DFT results

Task: estimate the transition-state theory on ωB97M-V//r²SCAN+rVV10 result for the reaction Si2H6(g) + H* → SiH3* + SiH4(g) (exchange with a surface group; the molecule's Si atom gives one of its own H atoms to the leaving group, and takes the surface's) at a surface Si atom on hydrogen-passivated silicon (001) 2×1 surface at +1.5% strain parallel to the surface (in-plane supercell area 2.44 nm²) (remark: not checked against measurements).
Answer: common logarithm of the rate constant in s⁻¹ for the adsorbed reactant to cross the barrier at 800 °C 3.7 and common logarithm of the rate constant in s⁻¹ for the adsorbed reactant to cross the barrier at 1000 °C 5.1